{"formula": "rhombohedral Ni2Fe3W(PO4)6", "sg": "R3, no. 146", "xc": "r2SCAN+U", "electron band mass [m0]": 18.00}
{"formula": "BaTiRuO6", "sg": "P312", "xc": "r2SCAN shifted to the HSE06 gap", "static index of refraction (electronic only)": 2.53, "ε_inf": 6.40, "long-wavelength Δn": 0.467, "birefringence at 589 nm": 1.595, "direct absorption onset at α = 1 μm⁻¹ [eV]": 1.61, "calculated onset–gap separation (E_onset − E_gap) [eV]": 0.01}
{"formula": "tetragonal BaMgRuGa2", "sg": "P4/mmm, no. 123", "xc": "r2SCAN meta-GGA", "ΔHf [eV atom⁻¹]": -0.43}
{"formula": "tetragonal ErPaN2Se", "sg": "I4mm, no. 107", "xc": "r2SCAN meta-GGA", "principal EFG component Vzz at the Pa site [×10²¹ V/m²]": 51.4, "asymmetry parameter of the electric field gradient at Pa": 0.00, "principal EFG component Vzz at the N site [×10²¹ V/m²]": 1.17, "asymmetry parameter of the electric field gradient at N": 0.60, "N quadrupolar coupling magnitude [MHz]": 0.580, "highest N NQR frequency [MHz]": 0.522}